First-principles data

- tetragonal ordered GaAs0.5Sb0.5 [No. 115], at 2 GPa: WC density of electronic states g(E) within roughly 0.2 eV on either side of the Fermi level 0.388 states/eV per atom
- Sc2YN3 [P-3m1], -1% biaxial strain in the (0001) plane: LDA density of electronic states g(E) within roughly 0.2 eV on either side of the Fermi level 0.034 states/eV per atom
- hexagonal SbNbTe4 [No. 187], +2.4% axial strain along [1-100] at fixed cross-section: LDA density of electronic states g(E) within roughly 0.2 eV on either side of the Fermi level 0.871 states/eV per atom, strain-induced change in total energy 2.506 meV per atom, applied uniaxial stress (σ > 0 for tension) 1.213 GPa
- hexagonal ordered TiSi0.5Ge0.5 [No. 187]: r2SCAN (remark: doubtful) density of electronic states g(E) within roughly 0.2 eV on either side of the Fermi level 0.351 states/eV per atom